Simulation summary

Crystal & Symmetry & Case & Theory & Remark & net magnetic moment μ [μB/atom] \\
\hline
Au$_{9}$MnTa$_{2}$ & P4/mmm, No. 123 & - & DFT (PBEsol) & - & 0.43 \\
Ga$_{2}$PtCa & - & film, in (010) orientation,, around 10 angstroms thick, outermost calcium swapped out for europium & PBEsol+SOC & - & 0.87 \\
RuLaBa$_{2}$S$_{2}$O$_{4}$ & I4/mmm, No. 139 & - & DFT (PBEsol) & not the ground state & 0.25 \\
Al$_{3}$Cr$_{2}$ (001) & P4$_{1}$32, No. 213 & 9.7 Å thick film & DFT (PBEsol) & doubtful & 0.03 \\
Hg$_{2}$U (10-10) & P6/mmm, No. 191 & 13.2 Å thick film & hybrid DFT (HSE06) & - & 1.18 \\
Mn$_{2}$NbHf (110) & P4/mmm, No. 123 & 8.7 Å thick film & DFT (PBEsol) & - & 0.47 \\
MnCoPtGa & F-43m & (110) surface, 6.3 Å film & DFT (r2SCAN) & - & 1.37 \\
Hf2CrN3 & Immm & (001) surface, 4.6 Å film & DFT (r2SCAN) & - & 0.63 \\
NbWV2S5Te3 & Pm & - & r²SCAN+D3(BJ) & - & 0.24 \\
Mn$_{3}$Ba$_{2}$As$_{2}$O$_{2}$ & I4/mmm, No. 139 & - & TM & not the ground state & 0.83 \\
RuNi5 & Pmmn & - & HISS & - & 1.04 \\
Ni9Hf4Ti5 & P31m & - & OFR2 & - & 0.12 \\
AlCoMn & P4/nmm, No. 129 & - & N12 & - & 0.50 \\
TiCr$_{2}$Ag$_{2}$Se$_{6}$ (10-10) & P-31m, No. 162 & 10.8 Å thick film & HSEsol & - & 0.55 \\
FeMnLaSi$_{2}$ (100) & I-4m2, No. 119 & 7.9 Å thick film & DFT (PBEsol) & - & 0.66 \\
MnKF$_{3}$ & - & film, in (100) orientation,, around 9 angstroms thick, outermost fluorine swapped out for chlorine & DFT (r2SCAN) & - & 1.00 \\
Fe2O3 & R-3c & (0001) surface, 6.6 Å film & DFT (r2SCAN) & - & 1.28 \\
UPt3 & P63/mmc & (0001) surface, 7.4 Å film & PBEsol+SOC & - & 0.29 \\
AlNi$_{8}$ (001) & I4/mmm, No. 139 & 5.2 Å thick film & DFT (LDA) & - & 0.40 \\
YFeF6 & Fm-3m & (001) surface, 8.2 Å film & LDA+U & - & 0.62 \\
CoAg$_{2}$Ba$_{2}$O$_{2}$Se$_{2}$ (100) & I4/mmm, No. 139 & 8.1 Å thick film & DFT (LDA) & - & 0.25 \\
GeTiTe$_{3}$ & R-3, No. 148 & 2D form, thickness 1 layer & rMS-RPBEl & - & 0.11 \\
Ga$_{5}$CoRh$_{4}$ (110) & P4/mmm, No. 123 & 8.4 Å thick film & DFT (PBEsol) & - & 0.02 \\
Pt$_{3}$CoFe$_{2}$ (110) & P2/m, No. 10 & 9.2 Å thick film & DFT (r2SCAN) & - & 1.67 \\